- amorphous indium-zinc oxide (2:1 In:Zn), O atom (bonded to 3 In and 1 Zn; 3.34 Å from the defect) at interstitial H (charge +1; as a hydroxyl; nearest metals Zn at 2.4 Å, In at 2.7 Å, In at 2.7 Å, Zn at 2.8 Å and In at 2.9 Å): r2SCAN meta-GGA (remark: such values missed their lab check; a learned potential made the glass; includes a lasting rearrangement of the glass) quadrupole coupling C_Q of ¹⁷O 3.70 MHz, field-gradient asymmetry η 0.42